DFT results

When Re on Cu's site in amorphous Cu50Ta50 (mean over sites) is calculated with RPBE on r2SCAN geometries (remark: the same calculation in r2SCAN missed its lab check; a learned potential made the glass; only 2 sites gave a value; sites were chosen for an easy hop of the host's atom), the ΔQ relative to Cu self-diffusion (ΔE$_m$ − E$_b$, vacancy mechanism, E$_b$ > 0 for attraction) is 0.08 eV.

When aqueous [AsO(C2H3O2)(OH)]⁻ (trigonal pyramidal, singlet, ligand bound by 1 carboxyl O; ligand, in any protonation state: acetate) is calculated with B3LYP-D4/C-PCM with no outer waters, the max. harmonic vib. freq. is 3730 cm⁻¹.

We ran HSE06 on r2SCAN geometries on an H atom (neighbours Zn at 1.54 Å (which has 3 O), In at 1.92 Å (4 O); nearest O at 2.29 and 2.55 Å) at an O vacancy with one H 3.6 Å away (charge -1; as H on metal; the missing O was bonded to 1 In and 3 Zn; the metals nearest to the vacant site are In at 2.0 Å, Zn at 2.1 Å, In at 2.4 Å, In at 2.6 Å and Zn at 3.1 Å) in amorphous indium zinc oxide with an atomic In:Zn ratio of 1:1 (remark: such values missed their lab check, which had only other elements; a learned potential made the glass; it may ionize in a larger cell; metals trap two of the electrons, and in HSE06 such forms are almost never as stable as charge +1) and found that its ²H quadrupole coupling constant C_Q is 0.072 MHz and its EFG asymmetry parameter η is 0.48.

We ran rev-vdW-DF2 on the reaction AlH(CH$_3$)$_2$* → AlH(CH$_3$)* + CH$_3$* on the Al/Ni termination of NiAl(110) precovered by iPr-amd at 1.2 per nm² (1.64 nm² cell, iPr-amd: N,N'-diisopropylacetamidinate) and found that its d(Al–C) at the transition state for the bond being cleaved is 2.88 angstrom, its absolute value of the transition-state imaginary frequency, frozen slab is 89 cm⁻¹, its net QTAIM charge on the adsorbate in the transition state is -0.09 e and its E$_{ZPE}$(TS) − E$_{ZPE}$(IS) is 0.00 eV.

We ran rev-vdW-DF2 on the band of the torsion of CH3 bonded to N (mixed with the skeletal bend at Hf bonded to five N; rock of CH3 bonded to N; one mode per cell) at the reacting site after the step N-H* + Hf(NMe2)4 → N-Hf(NMe2)3* + HNMe2 on (10$\bar{1}$0) face of AlN whose topmost Al atoms each carry one NH$_2$ and whose topmost N atoms each carry one H (computational cell 0.9 nm² in area) (remark: not checked against measurements; the product may have lower forms; less sure, as it couples to atoms that were held) and found that its IR band intensity per simulation cell (electric field along the surface normal) is 2.5 km/mol.

We ran rev-vdW-DF2 on the band of the symmetric In-C stretch of CH3 bonded to In (one mode per cell) at the reacting site after the step O-SiMe3* + InMe3 → O-InMe2* + SiMe4 (earlier: SiMe3(NMe2) binds at O-H and loses NMe2 as HNMe2) on alpha-cristobalite SiO$_2$ (101) surface carrying 4.9 × 10¹⁴ single silanols/cm² (computational cell 1.6 nm² in area) (remark: such values missed their lab check in r2SCAN+rVV10; the product may have lower forms; less sure, as it couples to atoms that were held) and found that its harmonic frequency is 463 cm⁻¹.

We ran LAK on r2SCAN geometries on an O atom (bonded to 1 Ga and 2 Zn; 3.85 Å from the defect) at an O vacancy holding two H (charge +2; as one H on metal and a hydroxyl; the missing O was bonded to 2 Ga and 1 Zn; nearest metals Zn at 1.7 Å, Ga at 1.8 Å, Ga at 3.0 Å, Ga at 3.1 Å and Ga at 3.6 Å) in amorphous gallium zinc oxide with an atomic Ga:Zn ratio of 1:1 (remark: such values missed their lab check; a learned potential made the glass; includes a lasting rearrangement of the glass) and found that its electric quadrupole coupling constant C_Q of the O-17 nucleus is 4.54 MHz.

When the Ni(CO)$_4$ + O → Ni(CO)$_3$ + CO$_2$ reaction with all species adsorbed on Ni(111) is calculated with harmonic transition-state theory on r2SCAN+rVV10//rev-vdW-DF2 (remark: the same calculation in rev-vdW-DF2 missed its lab check on barriers; the barrier may be far too high, as the path may not begin at the reactant's lowest pose; the path's real top is probably higher; only an estimate, as no saddle converged), the log10 of the reverse rate coefficient in s⁻¹ per surface site at 300 °C, for unit coverages of the reacting species is 3.2.

When Zn on Ta's site in Ta5N6 (P63/mcm) (the lowest of the inequivalent sites) is calculated with r2SCAN meta-GGA, the Bader charge on Zn is 1.26 e, the local magnetic moment on Zn is 0 Bohr magnetons, the relaxation volume ΔV$_{rel}$ is -1.0 Å3 and the minimum Zn-N distance is 2.15 angstrom.

When a Zr atom (in C6H18N3Zr; bonded to 3 N, and to 2 O of the surface) of the adsorbed product of the step O-H* + Zr(NMe2)4 → O-Zr(NMe2)3* + HNMe2 on hydroxylated hexagonal (wurtzite) ZnO(10$\bar{1}$0) with terminal OH at 3.0, bridging OH at 3.0 and H$_2$O at 3.0 per nm² (at a coverage of 0.75/nm²) is calculated with PBEsol ΔSCF on r2SCAN+rVV10 geometries (remark: not checked against measurements; the product may have lower forms; less sure for a transition metal in a compound), the Zr 3d5/2 BE shift from Zr bonded to 4 N in gaseous Zr(NMe2)4 is -0.22 eV.

We ran r2SCAN+rVV10//rev-vdW-DF2 on Si3H8 adsorbed on Si-terminated C54-TiSi2(111) precovered with 3.9 (Cp) per nm² (slab area 1.82 × 10⁻¹⁴ cm² per cell) (remark: the same calculation in rev-vdW-DF2 missed its lab check on clean surfaces; it may split as it lands; an adsorbed state may be short-lived; the layer has a lower arrangement that the search missed; the clean surface's cell may differ in width; it binds differently on the clean surface) and found that its change in adsorption energy relative to the clean surface (positive = weaker binding) is 0.36 eV.

We ran r2SCAN-D4//ωB97X-D3(BJ) on the gas-phase ligand exchange MoOF4 + Al(C2H5)3 → MoO(C2H5)F3 + Al(C2H5)2F (remark: not checked against measurements) and found that its 298 K enthalpy of the transition structure for elementary step 2 of 2 on the singlet PES relative to infinitely separated reactants is -60.3 kJ/mol.

When an O atom (bonded to O, and to Co of the surface; one of 2 alike) of intact adsorbed O3 on clean Co(0001) surface (at a coverage of 1.19/nm²) is calculated with r2SCAN ΔSCF on r2SCAN+rVV10 geometries (remark: at best metastable, as a reacted form is lower), the O 1s binding energy (referenced to the Fermi level, calibrated to one measured line) is 530.61 eV.

We ran HSE06 ΔSCF on r2SCAN+rVV10 geometries on an N atom (bonded to 3 F, and to Hf of the surface) of intact adsorbed NF3 on fluorinated monoclinic HfO$_2$(001) with 7.6 × 10¹⁴ bridging F atoms/cm² (at a coverage of 0.95/nm²) (remark: not checked against measurements; one of several forms of this termination; the surface is metastable, as it has a lower form; at best metastable, as a reacted form is lower; less sure, as electrons probably drifted into a level that the hole pulls down) and found that its E$_B$(N 1s) − E$_B$(N 1s of N bonded to 3 F in gas-phase NF$_3$) is -0.42 eV.

We ran r2SCAN+rVV10 on the band of the Hf-Cl stretch of Cl bonded to Hf (mixed with the Cu-O stretch of O bonded to three Cu and Hf; one mode per cell) at the reacting site after the step HfCl4 → HfCl3* + Cl* on bare (111) surface of Cu$_2$O (computational cell 1.2 nm² in area) (remark: another termination may be more stable; the product may have lower forms; less sure, as it couples to atoms that were held) and found that its relative contribution of the named vibration to the band is 73 %.

We ran DD-RSH-CAM on a Br substitutional on S in Zn$_4$SeS$_3$ (P$\bar{4}$3m, No. 215) (ordered phase of the alloy) (remark: a charge may not be stable; this method missed its lab check) and found that its (1+/1−) charge transition level above the VBM is 3.61 eV and its (1+/1−) charge transition level below the CBM is 0.10 eV.

When an ordered monolayer of the alkene C8H3F5 (Si-H* + R-CH=CH2 → Si-CH2CH2R*, R = pentafluorophenyl) on Si(111) with every atop Si site capped by one H atom is calculated with BEEF-vdW on rev-vdW-DF2 geometries (remark: not checked against measurements; a small difference, which magnifies errors), the energy change per molecule added on taking the packing density from 2.61 to 3.13 per nm² (negative if energy is released) is -1.7 eV and the energy change per molecule added on taking the packing density from 3.13 to 3.91 per nm² (negative if energy is released) is -2.1 eV.

We ran rev-vdW-DF2 on 2L InS with parallel GaSe-type layers, sliding AbbA BccB → AbbA CaaC (site letters run upward through the stack, cations lowercase and anions uppercase) (remark: not checked against measurements) and found that its shear domain-wall energy per unit length in the FK model is 0.670 eV/nm, its Frenkel-Kontorova tensile soliton energy is 1.120 eV/nm and its tensile soliton width (Frenkel-Kontorova model) is 5.53 nm.

When C on Ge's site next to interstitial H in diamond-cubic Ge (Fd-3m) (at the measured lattice, charge 0, spin 1/2, about C3v symmetry, nucleus: Ge with 4 Ge at 2.44 to 2.45 Å, 7.74 Å from the atom with the most spin, mean of 3 alike) is calculated with PBEsol on HSE06 geometries, the net spin within the atom's Voronoi cell is 0.011 electrons.

We ran DD-r2SCAN on Cd on Ga's site next to Zn on Ga's site in wurtzite GaN (P63mc) (in its lowest form at each charge) (remark: the pair may not be bound; not checked against measurements) and found that its Ω$_{rel}$ for q = -2 with E$_F$ at the valence-band maximum is 11.1 Å3, its ΔV$_{rel}$ (q = -2, E$_F$ = E$_C$) is -0.9 Å3, its biaxial strain coefficient of the formation energy ((001) plane, tensile strain positive) in charge state -2, Fermi energy at the valence-band maximum is -174 meV/%, its strain derivative of the defect formation energy for uniaxial stress along [100] (tensile strain positive), charge state -2, E$_F$ at the VBM, minimum over defect orientations is -60 meV/% and its strain coefficient of the formation energy (tension positive) for uniaxial loading along [100] with free lateral relaxation, most positive over orientations, charge -2, Fermi level at E$_V$ is -57 meV/%.

We ran DD-PBE0 on HSE06 geometries on a vacancy on the O sublattice complexed with an Al substitutional on Zr in baddeleyite (zirconia) (charge 0, spin 1/2, on the O site with 3 Zr at a mean 2.09 Å, about C1 symmetry, nucleus: Zr with 6 O at 2.04 to 2.29 Å, 3.45 Å from the atom with the most spin) (remark: hardly checked against measurements for such a metal; the orbital term is left out, and may be large; the isotropic part lacks core polarization) and found that its ⁹¹Zr anisotropic hyperfine coupling constant b (A∥ = a + 2b) is -11.2 MHz.

When an ordered monolayer of the carboxylic acid C7H5F9O2 (R-COOH → RCOO* + H*, R = 1H,1H,2H,2H-perfluorohexyl, H* on a surface anion) on adsorbate-free rutile-type SnO$_2$(110) (Γ = 2.33 molecules nm⁻², 1/cell) is calculated with BEEF-vdW on rev-vdW-DF2 geometries (remark: this kind of calculation missed its lab check; sensitive to the slab's thickness; such changes were mostly too negative), the WF shift vs. uncoated substrate (flat-band vacuum-level step) is -0.77 eV.

When Ca/Ta-codoped HfO$_2$ in the antipolar Pbca phase, 3.12 cation% Ca and 6.25 cation% Ta (stress-free, Hf$_{29}$Ta$_2$CaO$_{64}$ SQS supercell, one configuration) is calculated with r2SCAN+rVV10 (remark: not checked against measurements), the energy difference from the polar Pca2_1 phase, E − E(Pca2_1) is -19.7 meV per formula unit.

When the reaction of the HF$_2$⁻ anion with Si(OH)F$_2$–GeH$_3$ (model compound for SiGe) that cleaves the Si–Ge linkage in water (explicit solvation by 3 further H2O, 1 mol dm⁻³ etchant, by an associative mechanism) is calculated with r2SCAN-D4/SMD//B3LYP-D4 (remark: this method missed its lab check; in ωB97M-V/SMD it lies below a neighboring minimum, so is no barrier from that side), the ΔG(TS4) vs. separated reactants (H transfer, 25 °C) is -10.0 kJ/mol and the Gibbs energy of the hydrogen-transfer transition state TS5 referenced to infinitely separated reactants at 25 °C is -16.3 kJ/mol.